Simulation summary

Q: What does r2SCAN give for PtCdSb [F-43m, No. 216]?
A: The share of sunlight that a flat surface absorbs is 42 %, the plasmonic quality −ε1/ε2 at 633 nm is 0.00, the reflectance at 633 nm is 39 %, the transmittance of daylight through a film 10 nm thick is 35 % and the contrast of the reflectance between polarisations at 633 nm is 0 points.

Q: What does r2SCAN+rVV10 give for TlGeH [P-3m1, No. 164]?
A: The share of sunlight that a flat surface absorbs is 53 %, the plasmonic quality −ε1/ε2 at 633 nm is 0.00, the reflectance at 633 nm is 38 %, the transmittance of daylight through a film 10 nm thick is 53 % and the contrast of the reflectance between polarisations at 633 nm is 8 points.

Q: What does r2SCAN give for Li2MgPt [F-43m, No. 216]?
A: The share of sunlight that a flat surface absorbs is 28 %, the plasmonic quality −ε1/ε2 at 633 nm is 0.90, the reflectance at 633 nm is 70 %, the transmittance of daylight through a film 10 nm thick is 36 %, the contrast of the reflectance between polarisations at 633 nm is 0 points and the mean ε2 of the transitions between bands from 800 to 2500 nm is 31.0.

Task: estimate the r2SCAN result for Hf6Cu8Be15 [Fm-3m, No. 225].
Answer: share of sunlight that a flat surface absorbs 41 %, plasmonic quality −ε1/ε2 at 633 nm 0.00, reflectance at 633 nm 57 %, transmittance of daylight through a film 10 nm thick 20 %, contrast of the reflectance between polarisations at 633 nm 0 points and ratio of the second-greatest to the greatest of the three principal plasma energies 1

Task: estimate the r2SCAN+rVV10 result for RhAu3Sn4 [P-3m1, No. 164].
Answer: share of sunlight that a flat surface absorbs 30 %, plasmonic quality −ε1/ε2 at 633 nm 0.61, reflectance at 633 nm 69 %, transmittance of daylight through a film 10 nm thick 20 %, contrast of the reflectance between polarisations at 633 nm 20 points and mean ε2 of the transitions between bands from 800 to 2500 nm 39.7

Task: estimate the r2SCAN result for K5Li4Au [P-3m1, No. 164].
Answer: share of sunlight that a flat surface absorbs 18 %, plasmonic quality −ε1/ε2 at 555 nm 2.65, reflectance at 555 nm 75 %, transmittance of daylight through a film 10 nm thick 78 % and contrast of the reflectance between polarisations at 555 nm 39 points

Task: estimate the r2SCAN result for SrGaGe [P-6m2, No. 187].
Answer: share of sunlight that a flat surface absorbs 54 %, plasmonic quality −ε1/ε2 at 300 nm 0.12, reflectance at 300 nm 46 % and transmittance of daylight through a film 10 nm thick 35 %

Task: estimate the r2SCAN result for ScNi2In [Fm-3m].
Answer: share of sunlight that a flat surface absorbs 42 %, plasmonic quality −ε1/ε2 at 800 nm 0.45, reflectance at 800 nm 59 % and transmittance of daylight through a film 10 nm thick 35 %

Q: What does r2SCAN give for RuPdAl2 [Fm-3m, No. 225]?
A: The share of sunlight that a flat surface absorbs is 45 %, the plasmonic quality −ε1/ε2 at 633 nm is 0.15, the reflectance at 633 nm is 52 %, the transmittance of daylight through a film 10 nm thick is 35 %, the contrast of the reflectance between polarisations at 633 nm is 0 points and the mean ε2 of the transitions between bands from 800 to 2500 nm is 25.7.

Task: estimate the r2SCAN result for CaNi2P2 [I4/mmm, No. 139].
Answer: share of sunlight that a flat surface absorbs 50 %, plasmonic quality −ε1/ε2 at 800 nm 0.00, reflectance at 800 nm 44 %, transmittance of daylight through a film 10 nm thick 40 % and contrast of the reflectance between polarisations at 800 nm 12 points

Q: What does r2SCAN give for Pd4Se [P-42_1c, No. 114]?
A: The share of sunlight that a flat surface absorbs is 44 %, the plasmonic quality −ε1/ε2 at 633 nm is 0.09, the reflectance at 633 nm is 53 %, the transmittance of daylight through a film 10 nm thick is 30 %, the contrast of the reflectance between polarisations at 633 nm is 0 points and the mean ε2 of the transitions between bands from 800 to 2500 nm is 42.7.

Task: estimate the r2SCAN+rVV10 result for BaTlSn4 [P6/mmm].
Answer: share of sunlight that a flat surface absorbs 30 %, plasmonic quality −ε1/ε2 at 633 nm 0.39, reflectance at 633 nm 66 %, transmittance of daylight through a film 10 nm thick 19 %, contrast of the reflectance between polarisations at 633 nm 23 points and ratio of the second-greatest to the greatest of the three principal plasma energies 1

Q: What does r2SCAN+rVV10 give for CsScPt4P2 [P4/mmm]?
A: The share of sunlight that a flat surface absorbs is 55 %, the plasmonic quality −ε1/ε2 at 633 nm is 0.00, the reflectance at 633 nm is 46 % and the contrast of the reflectance between polarisations at 633 nm is 22 points.

Q: What does r2SCAN give for RhTe [P63/mmc]?
A: The share of sunlight that a flat surface absorbs is 35 %, the plasmonic quality −ε1/ε2 at 633 nm is 0.47, the reflectance at 633 nm is 62 % and the share of daylight that a film 10 nm thick passes is 35 %.

Q: What does r2SCAN give for CaPd [Cmcm, No. 63]?
A: The share of sunlight that a flat surface absorbs is 43 %, the plasmonic quality −ε1/ε2 at 633 nm is 0.50, the reflectance at 633 nm is 58 % and the transmittance of daylight through a film 10 nm thick is 40 %.

Task: estimate the r2SCAN result for Li25Lu6Ir5 [P4/mmm].
Answer: share of sunlight that a flat surface absorbs 20 %, plasmonic quality −ε1/ε2 at 633 nm 3.21, reflectance at 633 nm 85 %, transmittance of daylight through a film 10 nm thick 65 %, contrast of the reflectance between polarisations at 633 nm 4 points and ratio of the second-greatest to the greatest of the three principal plasma energies 1

Task: estimate the r2SCAN result for Ni2HgIn9 [P6/mmm].
Answer: share of sunlight that a flat surface absorbs 32 %, plasmonic quality −ε1/ε2 at 633 nm 0.48, reflectance at 633 nm 71 %, transmittance of daylight through a film 10 nm thick 14 %, contrast of the reflectance between polarisations at 633 nm 8 points and mean ε2 of the transitions between bands from 800 to 2500 nm 50.6

Task: estimate the r2SCAN result for YNbP [Pnma, No. 62].
Answer: share of sunlight that a flat surface absorbs 50 %, plasmonic quality −ε1/ε2 at 633 nm 0.00, reflectance at 633 nm 50 %, contrast of the reflectance between polarisations at 633 nm 2 points and ratio of the second-greatest to the greatest of the three principal plasma energies 0.84

Q: What does r2SCAN+rVV10 give for Y7Ir2Se2 [Imm2, No. 44]?
A: The share of sunlight that a flat surface absorbs is 52 %, the plasmonic quality −ε1/ε2 at 633 nm is 0.00, the reflectance at 633 nm is 45 %, the transmittance of daylight through a film 10 nm thick is 41 % and the contrast of the reflectance between polarisations at 633 nm is 9 points.

Q: What does r2SCAN give for MgHgCd [P4mm, No. 99]?
A: The share of sunlight that a flat surface absorbs is 13 %, the plasmonic quality −ε1/ε2 at 300 nm is 4.41, the reflectance at 300 nm is 87 %, the transmittance of daylight through a film 10 nm thick is 17 %, the contrast of the reflectance between polarisations at 300 nm is 8 points and the ratio of the second-greatest to the greatest of the three principal plasma energies is 0.97.

Q: What does r2SCAN give for delta-Pd2Al3?
A: The share of sunlight that a flat surface absorbs is 43 %, the plasmonic quality −ε1/ε2 at 633 nm is 0.06, the reflectance at 633 nm is 54 % and the transmittance of daylight through a film 10 nm thick is 32 %.

Q: What does r2SCAN give for CaNiZnSi [Cmcm, No. 63]?
A: The share of sunlight that a flat surface absorbs is 32 %, the plasmonic quality −ε1/ε2 at 633 nm is 0.82, the reflectance at 633 nm is 65 %, the transmittance of daylight through a film 10 nm thick is 42 %, the contrast of the reflectance between polarisations at 633 nm is 26 points and the mean ε2 of the transitions between bands from 800 to 2500 nm is 29.2.

Q: What does r2SCAN give for YNiSi [P6_3/mmc, No. 194]?
A: The share of sunlight that a flat surface absorbs is 37 %, the plasmonic quality −ε1/ε2 at 633 nm is 0.58, the reflectance at 633 nm is 64 %, the contrast of the reflectance between polarisations at 633 nm is 17 points and the ratio of the second-greatest to the greatest of the three principal plasma energies is 1.

Task: estimate the r2SCAN result for Pd2TlIn [Fm-3m].
Answer: share of sunlight that a flat surface absorbs 34 %, plasmonic quality −ε1/ε2 at 633 nm 0.47, reflectance at 633 nm 59 % and transmittance of daylight through a film 10 nm thick 31 %

Task: estimate the r2SCAN result for TiTaS4 [P2/m, No. 10].
Answer: share of sunlight that a flat surface absorbs 63 %, plasmonic quality −ε1/ε2 at 633 nm 0.00, reflectance at 633 nm 39 %, transmittance of daylight through a film 10 nm thick 49 %, contrast of the reflectance between polarisations at 633 nm 19 points and ratio of the second-greatest to the greatest of the three principal plasma energies 0.91

Q: What does r2SCAN give for Li2CuSn2 [I4_1/amd, No. 141]?
A: The share of sunlight that a flat surface absorbs is 43 %, the plasmonic quality −ε1/ε2 at 300 nm is 0.46, the reflectance at 300 nm is 59 % and the transmittance of daylight through a film 10 nm thick is 43 %.

Task: estimate the r2SCAN result for CaPd3P [P4/nmm].
Answer: share of sunlight that a flat surface absorbs 47 %, plasmonic quality −ε1/ε2 at 532 nm 0.12, reflectance at 532 nm 52 %, transmittance of daylight through a film 10 nm thick 26 % and contrast of the reflectance between polarisations at 532 nm 19 points

Q: What does r2SCAN+rVV10 give for Y3ReB7 [Cmcm, No. 63]?
A: The share of sunlight that a flat surface absorbs is 57 %, the plasmonic quality −ε1/ε2 at 633 nm is 0.00, the reflectance at 633 nm is 41 %, the transmittance of daylight through a film 10 nm thick is 33 %, the contrast of the reflectance between polarisations at 633 nm is 6 points and the ratio of the second-greatest to the greatest of the three principal plasma energies is 0.70.

Task: estimate the r2SCAN result for PdPb [P63/mmc].
Answer: share of sunlight that a flat surface absorbs 25 %, plasmonic quality −ε1/ε2 at 633 nm 1.66, reflectance at 633 nm 78 % and transmittance of daylight through a film 10 nm thick 35 %

Task: estimate the r2SCAN+rVV10 result for InNbS2 [P-6m2, No. 187].
Answer: share of sunlight that a flat surface absorbs 52 %, plasmonic quality −ε1/ε2 at 633 nm 0.00 and reflectance at 633 nm 37 %

Task: estimate the r2SCAN+rVV10 result for YTe3 [Cmcm].
Answer: share of sunlight that a flat surface absorbs 42 %, plasmonic quality −ε1/ε2 at 633 nm 1.07 and reflectance at 633 nm 64 %

Task: estimate the r2SCAN result for Hf2NbTe2 [I4/mmm, No. 139].
Answer: share of sunlight that a flat surface absorbs 56 %, plasmonic quality −ε1/ε2 at 633 nm 0.00, reflectance at 633 nm 39 % and transmittance of daylight through a film 10 nm thick 34 %